DFT results

Compound  Symmetry  Case  Functional  Remark  ΔE$_{sub}$ [eV]
MgPb$_3$S$_4$  C2/m, monoclinic  antimony substitutional on magnesium (SbMg), 1 out of 6  DFT (PBEsol)  doubtful  2.7
half-Heusler NbCoGe  -  tungsten substitutional on niobium (WNb), 1 out of 8  hybrid DFT (HSE06)  doubtful: it includes the strain energy of another functional's geometry  2.2
RuRh2Al3  P4/mmm  Zn substituting for Al (8-fold site), 1 in 12  r²SCAN+rVV10+SOC  -  1.3
Ba$_2$Ga$_3$Sn  Pmm2, orthorhombic  antimony substitutional on tin (SbSn), 1 out of 4  PET-MAD-S 1.6 (machine-learned potential)  -  -0.5
TaMoIr2Co4  Amm2  Re substituting for Mo, 1 in 4  DFT (r2SCAN)  -  0.3
Pt2Ni3CuAl6  Cm  Au substituting for Pt (next to 8 Al, 1 Cu, 4 Ni and 1 Pt), 1 in 6  r²SCAN+SOC  doubtful: it includes the strain energy of another functional's geometry  1.6
Fe$_7$InN$_2$  Fm-3m, cubic  zinc substitutional on indium (ZnIn), 1 out of 4  DFT (PBEsol)  -  -0.7
RbCuTe$_3$  C2/c, monoclinic  cadmium substitutional on copper (CdCu), 1 out of 6  OFR2  doubtful: it includes the strain energy of another functional's geometry  -0.4
δ-tungsten mononitride  P-6m2, hexagonal  cobalt substitutional on tungsten (CoW), 1 out of 18  MS0  doubtful: it includes the strain energy of another functional's geometry  -1.4
Ag2ZnSnS4  I-42m  W substituting for Sn, 1 in 4  DFT (PBEsol)  doubtful  1.3
Mg$_6$ZnIn$_2$  P-62m, hexagonal  copper substitutional on magnesium (CuMg) (12-fold site), 1 out of 18  SevenNet-0 (machine-learned potential)  -  0.2
ordered In$_{0.5}$Ga$_{0.5}$Sb  C222, orthorhombic  cadmium substitutional on indium (CdIn), 1 out of 8  vdW-DF-cx  doubtful: it includes the strain energy of another functional's geometry  0.1
LaFeSi$_2$  Cmcm, orthorhombic  aluminum substitutional on silicon (AlSi) (5-fold site), 1 out of 16  DFT (r2SCAN)  -  1.1
SrLaIr  P3m1  Y substituting for La, 1 in 9  DFT (PBEsol)  -  0.2
ZrNb3V8  P3m1  Fe substituting for V (site 2 of 4), 1 in 24  hybrid DFT (HSE06)  -  0.2
Ba$_2$YPdO$_6$  Fm-3m, cubic  scandium substitutional on yttrium (ScY), 1 out of 4  DFT (r2SCAN)  -  0.1
ordered Si$_{0.5}$Ge$_{0.25}$Sn$_{0.25}$  P2/m, monoclinic  indium substitutional on silicon (InSi) (next to 1 Ge and 3 Si), 1 out of 16  MACE-MPA-0 (machine-learned potential)  -  0.2
Co2NiAg  I4/mmm  Pb substituting for Ag, 1 in 9  DFT (PBEsol)  -  0.2
Pd2BiO4  P-1  Sn substituting for Bi, 1 in 4  hybrid DFT (HSE06)  doubtful: a missing or small moment may come from starting with too little spin, or none  0.8
ordered HgS$_{0.25}$Se$_{0.5}$Te$_{0.25}$  Pmm2, orthorhombic  phosphorus substitutional on selenium (PSe), 1 out of 8  DFT (r2SCAN)  -  1.2
HfTa$_3$C$_3$  R3m, rhombohedral  titanium substitutional on tantalum (TiTa) (site 3 of 3), 1 out of 12  BEEF-vdW  doubtful: it includes the strain energy of another functional's geometry  -0.1
pyrite-type magnesium dioxide  -  gold substitutional on magnesium (AuMg), 1 out of 16  r²SCAN+rVV10  -  8.2
Sc5SiS5  C2/m  Hf substituting for Sc (site 1 of 3), 1 in 20  DFT (PBEsol)  -  0.6
ZrIrRhIn  I-4m2  Ni substituting for Ir, 1 in 8  DFT (r2SCAN)  -  1.0